With SevenNet-l3i5 (machine-learned potential), we obtain for monoclinic ordered Zr0.5Ti0.5SiO4 (space group Pm) a V/N of 20.4 Å^3/atom.
With MACE-MPA-0 (machine-learned potential), we obtain for tetragonal ordered Hf0.25Zr0.25Ti0.5O2 (space group P-4m2) a V/N of 13.2 Å^3/atom.
With PBEsol, we obtain for LiCo2O3 (space group C2/c) a net spin moment of 0.49 μB per atom.
With r2SCAN, we obtain for orthorhombic MoTiN (space group Fdd2) a V/N of 12.0 Å^3/atom.
Calculations on rhombohedral Rh2O3 (rhodium sesquioxide) (space group R-3c) (+1.5% biaxial strain in the (10-10) plane) with PBEsol yield a hole effective mass (harmonic mean over directions) of 2.300 mₑ and a half-trace of the in-plane stress tensor (compression negative) of 4.541 GPa.
With PBEsol, we obtain for a sheet of WS2 (+2% biaxial strain in its plane) an E_vac − E_VBM of 5.51 eV.
Calculations on trigonal GaTlSSe (space group P3m1) (+1.5% biaxial strain in the (0001) plane) with PET-OMAD-S+D3(BJ) (machine-learned potential) yield a V/N of 24.8 Å^3/atom.
Calculations on tetragonal LiAlI4 (lithium tetraiodoaluminate) (space group I41md) with PBE+D3(BJ) (remark: doubtful) yield a hole effective mass (harmonic mean over directions) of 1.694 mₑ.
Calculations on tetragonal SnTiBa2O6 (space group P4/mmm) (+1.5% biaxial strain in the (001) plane) with PBEsol (remark: doubtful) yield a hole effective mass (harmonic mean over directions) of 1.092 mₑ.
Calculations on orthorhombic YLu2N3 (space group Immm) with HSE06 yield a computed direct gap Eg,dir of 1.603 eV.
With r2SCAN, we obtain for rock salt indium monoselenide a second-order elastic constant C44 of 16.17 GPa.
With PBE, we obtain for tetragonal ordered HgS0.5Se0.5 (space group P-4m2) a V/N of 28.9 Å^3/atom.
With SCAN, we obtain for trigonal HfSi3C2Ge2 (space group P3m1) an electronic DOS in a window of about ±0.2 eV centered on the Fermi energy of 0.276 states/eV per atom.
With HSE06@PBE, we obtain for β-SnS (space group Cmcm) (+2.4% uniaxial strain along [001], other dimensions held) a computed direct gap Eg,dir of 1.101 eV. Experimentally, unstrained SnS (orthorhombic, Pnma) has a smallest direct gap of 1.3 eV (bulk).
Calculations on tetragonal WZrK2O6 (space group P4/mmm) with PBEsol yield a computed band gap of 0.00 eV.
With PET-OMAD-S (machine-learned potential), we obtain for monoclinic SnHfSi2O8 (space group P2) (-1% biaxial strain in the (010) plane) a V/N of 10.9 Å^3/atom.